With PBE0-D3(BJ)//ωB97X-D3(BJ), we obtain for gaseous OsH2⁻ (quartet, anion of: osmium dihydride) a doublet-state electronic energy with respect to the quartet state of 0.38 eV. With vdW-DF2, we obtain for AlCl3 on TiN(111) covered by a full layer of F at the positions the next N atoms would take (coverage 1.08 × 10¹⁴ cm⁻², molecular state) (remark: an idealized termination; at best metastable, as a reacted form is lower in r2SCAN+rVV10) a minimum Al-F distance between adsorbate Al and surface F of 2.02 Å. Calculations on the band of the O-H stretch of hydrogen-bonded OH bonded to two Al (the lower in wavenumber of 2 such; one mode per cell) at the reacting site after the step O-H* + MoCl5 → O-MoCl4* + HCl on (0001)-oriented α-Al2O3 with a hydroxylated surface (15.3 bridging OH sites/nm²) (in-plane cell area of 1.4 nm²) with PBEsol (remark: the product may have lower forms) yield an average length of the stretching bonds of 0.989 Å. With r2SCAN+rVV10, we obtain for a freestanding (100)-oriented ZrO2 thin film 6 cation layers thick, cut from the ferroelectric orthorhombic Pca2_1 phase (pristine surfaces, 1×2 in-plane supercell, bulk polarization along c) (remark: this method missed its lab check) a Δd_1,2/d_bulk (cation layers counted from the surface, average of both surfaces) of 1.3 %, a Δd_2,3/d_bulk (cation layers counted from the surface, average of both surfaces) of 0.9 % and a Δd_3,4/d_bulk (cation layers counted from the surface, average of both surfaces) of 0.6 %. With LAK on r2SCAN geometries, we obtain for an H atom (neighbours Zn at 1.67 Å (which has 3 O), Zn at 1.73 Å (3 O); nearest O at 2.47 and 2.55 Å) at interstitial H (charge -1; as H on metal; nearest metals Zn at 1.7 Å, Zn at 1.7 Å, Zn at 2.6 Å, Zn at 2.8 Å and Zn at 3.3 Å) in amorphous InGaZnO4 (remark: such values missed their lab check, which had only other elements; a learned potential made the glass; usually not the lowest form at this charge; includes a lasting rearrangement of the glass) a ²H QCC (C_Q) of 0.071 MHz and an EFG asymmetry parameter η of 0.15. With RPBE on rescaled PBEsol geometries, we obtain for a (221) slab of NiSi2 (nickel disilicide) (fluorite-type, no reconstruction, stoichiometric stepped surface with (111) terraces ending in a full Si-Ni-Si layer, edge termination ranked most stable by PBEsol at the midpoint of the chemical potential range, minimum coordination number 6 (on Ni)) (remark: not checked against measurements) a surface energy of 0.96 J m-2. Calculations on the gas-phase ion-pair formation e⁻ + MoCl4(PMe3) → MoCl4⁻ + PMe3⁺ + e⁻ with r2SCAN-D4//ωB97X-D3(BJ) (remark: not checked against measurements) yield a thermochemical threshold E_th(0 K) of 6.40 eV. Calculations on the Ru(CH2CHCHCH2)(CO)2* fragmentation step giving Ru(CH2CHCHCH2)(CO)* + CO* on an Ru(0001) slab with RPBE//rev-vdW-DF2 (remark: this method puts whole depositions too far uphill) yield an energy change of the surface reaction, each species adsorbed on its own of -0.29 eV. With PBEsol, we obtain for polar orthorhombic (Pca21) HfO2 with Sc on 12.5% of the cation sites and Ta on 12.5% of the cation sites (fully relaxed (zero stress), one Hf24Sc4Ta4O64 SQS realization, single ferroelectric domain, Voigt axes 1 ∥ long lattice vector and 3 ∥ P counted from fluorite) (remark: not checked against measurements) a stress-form piezoelectric constant (e33) of -1.33 C/m², a stress-form piezoelectric constant (e31) of -1.83 C/m², a stress-form piezoelectric constant (e32) of -1.49 C/m², a stress-form piezoelectric constant (e15) of -0.31 C/m² and a stress-form piezoelectric constant (e24) of 0.68 C/m². Calculations on the gas-phase dissociation AsS⁻ → As + S⁻ with ωB97M-V//ωB97X-D3(BJ) (remark: not checked against measurements) yield a reaction energy for dissociation at 0 K of 3.46 eV. With r2SCAN+rVV10, we obtain for Sr-Ge co-doped wurtzite GaN with 16.7% Sr and 16.7% Ge on the cation sites (σ = 0, single SQS configuration, Ga32Sr8Ge8N48) (remark: this method missed its lab check) a high-frequency relative permittivity ε_∞ perpendicular to c of 5.93 and an ε_zz^∞ (z ∥ c) of 6.01. With PBEsol with a finer k-mesh on r2SCAN+rVV10 geometries, we obtain for a short-circuited Pt(001)/PbTiO3(001)/Pt(001) capacitor with a tetragonal P4mm film (17 cation planes thick, ending in TiO2, fcc Pt strained to fit the film, abrupt single-domain model, with Zr in place of all the outermost cations at its top interface) (remark: not checked against measurements) an energy of the up-polarized state relative to the down-polarized state of -1.00 J m-2.